Computed values

Task: estimate the r²SCAN+rVV10//rev-vdW-DF2 result for Hf(CH₃)(ad) + H(ad) → Hf(ad) + CH₄(ad) on Hf/N-terminated HfN(100) (remark: this method puts whole depositions too far uphill).
Answer: energy change of the surface reaction, each species adsorbed on its own 1.12 eV

Q: What does r²SCAN+rVV10 give for the etch step (*Si)Si(OH)3 + H2O(g) + H2O(g) → *SiH + H2O(g) + Si(OH)4(g) (H2O breaking the last Si-Si back bond, with a second H2O as the proton's relay; once the site has reacted with 2 H2O) on Si(110) with a monolayer of H (one on each outermost Si atom) (1.25 nm² surface cell) (remark: not checked against measurements; may include the relief of strain in an etched pit)?
A: The reaction energy from separated reactants to separated products is -2.49 eV, the energy of reaction from infinitely separated reactants to surface-bound products prior to desorption is -3.24 eV and the energy required to desorb both gaseous products is 0.75 eV.

Q: What does RPBE//rev-vdW-DF2 give for the reaction ZrI4* + Al* → ZrI3* + AlI* on Al-terminated D023-ZrAl3(110) (remark: this method puts whole depositions too far uphill)?
A: The energy change of the surface reaction, each species adsorbed on its own is 0.23 eV.

Task: estimate the r²SCAN+rVV10//rev-vdW-DF2 result for the reaction Rh(acac)(CO)2* + O* → Rh(CO)2* + CH3C(O)2CHC(CH3)O* on Rh(100) (acac: acetylacetonate) (remark: this method puts whole depositions too far uphill).
Answer: energy change of the surface reaction, each species adsorbed on its own 0.80 eV

Q: What does optB88-vdW//rev-vdW-DF2 give for the reaction tmm* → CH2C(CH)CH2* + H* on Al-terminated Ni2Al3(10-11) (tmm: trimethylenemethane) (remark: not checked against measurements)?
A: The energy change of the surface reaction, each species adsorbed on its own is 0.28 eV.

Q: What does rev-vdW-DF2 give for the dissociation of adsorbed HCOOH into adsorbed COOH and H on F-precovered Mo(321) (10.8 F atoms per nm²) (surface cell area 1.11 nm²) (remark: not checked against measurements; the layer rearranges into a higher form than its reference, and a lower one may exist)?
A: The energy change of the surface reaction, each species adsorbed on its own is -0.05 eV.

Q: What does rev-vdW-DF2 give for the formation of COOH* and H* from HCOOH* on the Ir(211) slab with Cp preadsorbed at a surface density of 1.6 nm⁻² (surface cell area 1.82 nm²) (remark: not checked against measurements)?
A: The energy change of the surface reaction, each species adsorbed on its own is -1.12 eV.

Q: What does r²SCAN+rVV10 give for the etch step *Ti + *OH + HBr(g) → *Ti-Br + H2O(g) (HBr turning OH into H2O; once the site has reacted with 1 HBr) on bare anatase TiO2(001) (1.28 nm² cell) (remark: not checked against measurements; other bonds change too; the surface is metastable, as it has a lower form)?
A: The energy of the separated products relative to the separated reactants, at the most favourable site found is -0.24 eV.

Q: What does rev-vdW-DF2//r²SCAN+rVV10 give for the etch step (*Cl)(*SbCl)GaCl2 → the surface without it + GaCl3(g) (GaCl3 leaving; once the site has reacted with 3 Cl2) on clean GaSb(110) surface (1.58 nm² surface cell) (remark: not checked against measurements; it's only for a move to another site; other bonds change too)?
A: The ΔE_r for forming the adsorbed products, before they desorb is -1.10 eV.

Task: estimate the rev-vdW-DF2 result for the reaction Ru(dmpd)2* + O* → Ru(dmpd)* + CH3C(CH2)CHC(CH3)CH2O* on Ru(10-11) (dmpd: 2,4-dimethylpentadienyl) (remark: this method puts whole depositions too far uphill).
Answer: energy change of the surface reaction, each species adsorbed on its own -2.71 eV

Q: What does r²SCAN+rVV10//rev-vdW-DF2 give for the reaction CH* → C* + H* on Al/Cu-terminated θ-CuAl2(101) (remark: not checked against measurements; the surface itself rearranges)?
A: The energy change of the surface reaction, each species adsorbed on its own is 0.26 eV.

Q: What does RPBE//rev-vdW-DF2 give for the step TiI* + H* → Ti* + HI* on the Si/Ti-terminated Ti₅Si₃(0001) surface (remark: this method puts whole depositions too far uphill; the program warned about an electronic state)?
A: The energy change of the surface reaction, each species adsorbed on its own is 3.09 eV.